DFT results

| Compound | Space group | Case | Functional | Remark | Result |
|---|---|---|---|---|---|
| tetragonal LaVO4 | I41/amd | holes | HSE06 with spin–orbit coupling | - | thermopower at 900 K for a doping level of 1e+18 cm⁻³ 862 uV/K; thermopower at 900 K for a doping level of 1e+19 cm⁻³ 664 uV/K; thermopower at 900 K for a doping level of 1e+20 cm⁻³ 466 uV/K; thermopower at 900 K for a doping level of 1e+21 cm⁻³ 268 uV/K |
| GaAlO3 | Pna21 | electrons | HSE06 with spin–orbit coupling | - | thermopower at 900 K for a doping level of 1e+18 cm⁻³ -501 uV/K; thermopower at 900 K for a doping level of 1e+19 cm⁻³ -305 uV/K; thermopower at 900 K for a doping level of 1e+20 cm⁻³ -130 uV/K |
| orthorhombic AgSnSbS4 | Imma, No. 74 | holes | HSE06 with spin–orbit coupling | - | thermopower at 900 K for a doping level of 1e+18 cm⁻³ -150 uV/K; thermopower at 900 K for a doping level of 1e+19 cm⁻³ -24 uV/K; thermopower at 900 K for a doping level of 1e+20 cm⁻³ 338 uV/K; thermopower at 900 K for a doping level of 1e+21 cm⁻³ 179 uV/K |
| Al2Te5 | I4/m | electrons | r²SCAN with spin–orbit coupling | - | thermopower at 900 K for a doping level of 1e+18 cm⁻³ -673 uV/K; thermopower at 900 K for a doping level of 1e+19 cm⁻³ -485 uV/K; thermopower at 900 K for a doping level of 1e+20 cm⁻³ -298 uV/K; thermopower at 900 K for a doping level of 1e+21 cm⁻³ -140 uV/K |
| Pb2O(SeO4) | C2/m | electrons | r²SCAN with spin–orbit coupling | - | thermopower at 900 K for a doping level of 1e+18 cm⁻³ -622 uV/K; thermopower at 900 K for a doping level of 1e+19 cm⁻³ -424 uV/K; thermopower at 900 K for a doping level of 1e+20 cm⁻³ -232 uV/K; thermopower at 900 K for a doping level of 1e+21 cm⁻³ -79 uV/K |
| α-quartz BeF2 | - | holes | r²SCAN with spin–orbit coupling | The holes are so heavy that they may hop rather than move in bands, which the calculation assumes | thermopower at 900 K for a doping level of 1e+18 cm⁻³ 931 uV/K; thermopower at 900 K for a doping level of 1e+19 cm⁻³ 733 uV/K; thermopower at 900 K for a doping level of 1e+20 cm⁻³ 535 uV/K; thermopower at 900 K for a doping level of 1e+21 cm⁻³ 336 uV/K |
| cubic Rb2LiDyBr6 | Fm-3m, No. 225 | holes | HSE06 | - | thermopower at 900 K for a doping level of 1e+18 cm⁻³ 800 uV/K; thermopower at 900 K for a doping level of 1e+19 cm⁻³ 602 uV/K; thermopower at 900 K for a doping level of 1e+20 cm⁻³ 403 uV/K; thermopower at 900 K for a doping level of 1e+21 cm⁻³ 206 uV/K |
| tetragonal Bi2OS2 | P4/nmm, No. 129 | holes | HSE06 with spin–orbit coupling | - | thermopower at 900 K for a doping level of 1e+18 cm⁻³ 51 uV/K; thermopower at 900 K for a doping level of 1e+19 cm⁻³ 338 uV/K; thermopower at 900 K for a doping level of 1e+20 cm⁻³ 191 uV/K; thermopower at 900 K for a doping level of 1e+21 cm⁻³ 62 uV/K |
| NaBaSbS3 | P21/c | holes | r²SCAN with spin–orbit coupling | - | thermopower at 900 K for a doping level of 1e+18 cm⁻³ 692 uV/K; thermopower at 900 K for a doping level of 1e+19 cm⁻³ 494 uV/K; thermopower at 900 K for a doping level of 1e+20 cm⁻³ 298 uV/K; thermopower at 900 K for a doping level of 1e+21 cm⁻³ 116 uV/K |
| triclinic La2Mo2O9 | P1, No. 1 | holes | r²SCAN with spin–orbit coupling | The holes are so heavy that they may hop rather than move in bands, which the calculation assumes | thermopower at 900 K for a doping level of 1e+18 cm⁻³ 818 uV/K; thermopower at 900 K for a doping level of 1e+19 cm⁻³ 619 uV/K; thermopower at 900 K for a doping level of 1e+20 cm⁻³ 421 uV/K; thermopower at 900 K for a doping level of 1e+21 cm⁻³ 221 uV/K |
| tetragonal Ca2Ge7O16 | P-4b2, No. 117 | electrons | HSE06 with spin–orbit coupling | - | thermopower at 900 K for a doping level of 1e+18 cm⁻³ -515 uV/K; thermopower at 900 K for a doping level of 1e+19 cm⁻³ -319 uV/K; thermopower at 900 K for a doping level of 1e+20 cm⁻³ -141 uV/K |
| trigonal Ag6Mo2O7ClF3 | P3m1, No. 156 | electrons | r²SCAN with spin–orbit coupling | - | thermopower at 900 K for a doping level of 1e+18 cm⁻³ -621 uV/K; thermopower at 900 K for a doping level of 1e+19 cm⁻³ -423 uV/K; thermopower at 900 K for a doping level of 1e+20 cm⁻³ -231 uV/K; thermopower at 900 K for a doping level of 1e+21 cm⁻³ -71 uV/K |
| hexagonal KTl | P6_3/mmc, No. 194 | electrons | HSE06 with spin–orbit coupling | - | thermopower at 900 K for a doping level of 1e+18 cm⁻³ -1 uV/K; thermopower at 900 K for a doping level of 1e+19 cm⁻³ -8 uV/K; thermopower at 900 K for a doping level of 1e+20 cm⁻³ -75 uV/K; thermopower at 900 K for a doping level of 1e+21 cm⁻³ -134 uV/K |
| laitakarite (Bi4Se3) | R-3m, No. 166 | holes | r²SCAN with spin–orbit coupling | The undoped crystal's own electrons and holes change the coefficient by 10 μV/K or more up to 10²⁰ per cm³ at 300 K, up to 10²⁰ at 600 K and up to 10²¹ at 900 K, and the second set's often at heavier doping and lower temperature too. Those values, of which some even have their sign reversed, hang on the overlap, and on giving electrons and holes the same relaxation time. r2SCAN can close a real gap. HSE06 gives these bands no gap | thermopower at 900 K for a doping level of 1e+18 cm⁻³ -74 uV/K; thermopower at 900 K for a doping level of 1e+19 cm⁻³ -73 uV/K; thermopower at 900 K for a doping level of 1e+20 cm⁻³ -57 uV/K; thermopower at 900 K for a doping level of 1e+21 cm⁻³ 40 uV/K |
| wurtzite BeS | - | electrons | HSE06 with spin–orbit coupling | - | thermopower at 900 K for a doping level of 1e+18 cm⁻³ -618 uV/K; thermopower at 900 K for a doping level of 1e+19 cm⁻³ -421 uV/K; thermopower at 900 K for a doping level of 1e+20 cm⁻³ -242 uV/K; thermopower at 900 K for a doping level of 1e+21 cm⁻³ -150 uV/K |
| CuScSb2S5 | Cmc21 | electrons | r²SCAN with spin–orbit coupling | The undoped crystal's own electrons and holes change the coefficient by 10 μV/K or more up to 10¹⁸ per cm³ at 900 K, and the second set's often at heavier doping and lower temperature too. Those values hang on the gap, and on giving electrons and holes the same relaxation time. r2SCAN usually makes a gap too narrow. HSE06 gives these bands a gap of 1.53 eV | thermopower at 900 K for a doping level of 1e+18 cm⁻³ -541 uV/K; thermopower at 900 K for a doping level of 1e+19 cm⁻³ -386 uV/K; thermopower at 900 K for a doping level of 1e+20 cm⁻³ -211 uV/K; thermopower at 900 K for a doping level of 1e+21 cm⁻³ -95 uV/K |
| Sn4GeTe5 | I4 | holes | r²SCAN with spin–orbit coupling | The undoped crystal's own electrons and holes change the coefficient by 10 μV/K or more up to 10¹⁹ per cm³ at 600 K and up to 10²⁰ at 900 K, and the second set's often at heavier doping and lower temperature too. Those values hang on the gap, and on giving electrons and holes the same relaxation time. r2SCAN usually makes a gap too narrow. HSE06 gives these bands a gap of 0.35 eV | thermopower at 900 K for a doping level of 1e+18 cm⁻³ 69 uV/K; thermopower at 900 K for a doping level of 1e+19 cm⁻³ 146 uV/K; thermopower at 900 K for a doping level of 1e+20 cm⁻³ 221 uV/K; thermopower at 900 K for a doping level of 1e+21 cm⁻³ 89 uV/K |
| monoclinic NaSr2IO6 | P2_1/c, No. 14 | electrons | r²SCAN with spin–orbit coupling | - | thermopower at 900 K for a doping level of 1e+18 cm⁻³ -582 uV/K; thermopower at 900 K for a doping level of 1e+19 cm⁻³ -384 uV/K; thermopower at 900 K for a doping level of 1e+20 cm⁻³ -197 uV/K; thermopower at 900 K for a doping level of 1e+21 cm⁻³ -60 uV/K |
| orthorhombic KNaS | Pnma, No. 62 | holes | HSE06 with spin–orbit coupling | - | thermopower at 900 K for a doping level of 1e+18 cm⁻³ 826 uV/K; thermopower at 900 K for a doping level of 1e+19 cm⁻³ 627 uV/K; thermopower at 900 K for a doping level of 1e+20 cm⁻³ 430 uV/K; thermopower at 900 K for a doping level of 1e+21 cm⁻³ 238 uV/K |
| tetragonal Pr2O2Te | I4/mmm, No. 139 | electrons | r²SCAN with spin–orbit coupling | - | thermopower at 900 K for a doping level of 1e+18 cm⁻³ -796 uV/K; thermopower at 900 K for a doping level of 1e+19 cm⁻³ -598 uV/K; thermopower at 900 K for a doping level of 1e+20 cm⁻³ -399 uV/K; thermopower at 900 K for a doping level of 1e+21 cm⁻³ -194 uV/K |
| SrYCuSe3 | Cmcm | holes | HSE06 with spin–orbit coupling | - | thermopower at 900 K for a doping level of 1e+18 cm⁻³ 652 uV/K; thermopower at 900 K for a doping level of 1e+19 cm⁻³ 454 uV/K; thermopower at 900 K for a doping level of 1e+20 cm⁻³ 264 uV/K; thermopower at 900 K for a doping level of 1e+21 cm⁻³ 108 uV/K |
| HfZrGe2O8 | I-4m2 | holes | r²SCAN with spin–orbit coupling | - | thermopower at 900 K for a doping level of 1e+18 cm⁻³ 858 uV/K; thermopower at 900 K for a doping level of 1e+19 cm⁻³ 660 uV/K; thermopower at 900 K for a doping level of 1e+20 cm⁻³ 462 uV/K; thermopower at 900 K for a doping level of 1e+21 cm⁻³ 266 uV/K |
| SrZrO3 | Pnma | holes | HSE06 with spin–orbit coupling | - | thermopower at 900 K for a doping level of 1e+18 cm⁻³ 899 uV/K; thermopower at 900 K for a doping level of 1e+19 cm⁻³ 701 uV/K; thermopower at 900 K for a doping level of 1e+20 cm⁻³ 503 uV/K; thermopower at 900 K for a doping level of 1e+21 cm⁻³ 305 uV/K |
| BaAs2O6 | P-31m | electrons | r²SCAN with spin–orbit coupling | - | thermopower at 900 K for a doping level of 1e+18 cm⁻³ -546 uV/K; thermopower at 900 K for a doping level of 1e+19 cm⁻³ -350 uV/K; thermopower at 900 K for a doping level of 1e+20 cm⁻³ -167 uV/K |